Within PBEsol, Ta2Nb2Si3Ge (Pm) (-1.5% biaxial strain in the (001) plane) is found to have a density of states within about 0.2 eV of the Fermi level of 0.363 states/eV per atom, an energy relative to the unstrained cell of 4.401 meV/atom and a mean in-plane stress, positive in tension of -3.071 GPa.

hexagonal Pt6MoNb (P-6m2) (ε = +2% along [0001], all other strain components zero) was studied in r²SCAN, where its density of states within about 0.2 eV of the Fermi level equals 0.519 states/eV per atom, its energy relative to the unstrained cell equals 7.849 meV/atom and its uniaxial stress, positive in tension equals 8.040 GPa.

Within MS2, cubic Al2NiLi (Fm-3m) is found to have a density of states within about 0.2 eV of the Fermi level of 0.246 states/eV per atom and a mean Fermi velocity of 9.405 10⁵ m/s.

orthorhombic Ni3Fe4 (Immm) (biaxially strained by -2.4% in the (001) plane) was studied in PBEsol, where its density of states within about 0.2 eV of the Fermi level equals 0.780 states/eV per atom, its spin polarisation near the Fermi level equals -26.35 %, its largest spin moment on one atom equals 2.463 μB, its energy relative to the unstrained cell equals 17.94 meV/atom and its mean in-plane stress, positive in tension equals -10.92 GPa.

trigonal SnWS2Se2 (P3m1) was studied in rev-vdW-DF2, where its density of states within about 0.2 eV of the Fermi level equals 0.287 states/eV per atom.

Within PBEsol+SOC, SnTe (Fm-3m) (on the lattice of GeTe) (remark: doubtful) is found to have a density of states within about 0.2 eV of the Fermi level of 0.117 states/eV per atom.

Within LAK, orthorhombic MnVHf (Imma) is found to have a density of states within about 0.2 eV of the Fermi level of 0.507 states/eV per atom.

Within PBEsol, monoclinic Cu3Ni2 (C2/m) (remark: doubtful) is found to have a density of states within about 0.2 eV of the Fermi level of 0.720 states/eV per atom.

1T-PtSe2 was studied in LDA, where its density of states within about 0.2 eV of the Fermi level equals 0.245 states/eV per atom and its mean Fermi velocity equals 4.946 10⁵ m/s.

rhombohedral Sn6PAs3 (R-3m) (at 2 GPa) was studied in PBE (remark: doubtful), where its density of states within about 0.2 eV of the Fermi level equals 0.299 states/eV per atom.

Co2PtNiSi4 (Pm) (-1.2% uniaxial strain along [010]) was studied in r²SCAN, where its density of states within about 0.2 eV of the Fermi level equals 0.242 states/eV per atom, its energy relative to the unstrained cell equals 0.910 meV/atom and its uniaxial stress, positive in tension equals -1.359 GPa.

CsCl-type InPd was studied in LAK, where its density of states within about 0.2 eV of the Fermi level equals 0.327 states/eV per atom.